Simulation summary

Compound & Space group & System & Method & Remark & Result \\
\hline
Ca23PtSb8(BO3)8 & P-6m2 & (10-13) surface & r²SCAN & may be polar & surface energy 0.82 J/m² \\
Ba2AlTaO6 & Fm-3m & (110) surface & r²SCAN & - & ionization potential 6.00 eV \\
Sc$_{3}$Ti$_{4}$MoN$_{8}$ & R$\bar{3}$m, #166 & - & r²SCAN & - & volume 10.1 Å³ per atom \\
Cu3VO4 & R3c & - & r²SCAN+U & - & bulk modulus 37 GPa \\
GdSnI$_{8}$O$_{23}$Cl & P1, #1 & - & r²SCAN+rVV10 & - & formation energy -0.70 eV per atom \\
RbCuTe & Cmcm, #63 & - & r²SCAN & - & density 4.17 g/cm³; energy above competing phases 100 meV/atom; cohesive energy 2.91 eV/atom \\
Ba$_{2}$LaZr$_{3}$AsO$_{8}$ & Pmma, #51 & - & r²SCAN & - & density 6.02 g/cm³; energy above competing phases 55 meV/atom; cohesive energy 6.70 eV/atom \\
NaTlSnO4 & Pnma & - & r²SCAN & - & formation energy -1.46 eV per atom \\
NdSc(BO$_{3}$)$_{2}$ & R$\bar{3}$, #148 & - & r²SCAN & - & bulk modulus 152 GPa \\
Mn$_{5}$Ga$_{3}$Ge$_{2}$ & Cmcm, #63 & - & r²SCAN & the magnetic order is undecided & net magnetic moment 0.00 μB per atom \\
P4S3I2 & Pnma & (101) surface & r²SCAN+rVV10 & - & surface energy 0.14 J/m² \\
Lu$_{2}$Co$_{2}$O$_{7}$ & Fd$\bar{3}$m, #227 & - & r²SCAN & - & volume 10.4 Å³ per atom \\